With ωB97M-V//ωB97X-D3(BJ), we obtain for gaseous OsH (name: osmium monohydride) an Os 6s character of the vertically ionized orbital of 59 %, an Os 5d character of the vertically ionized orbital of 40 % and a √⟨r²⟩ of the orbital emptied upon vertical ionization of 1.6 Å.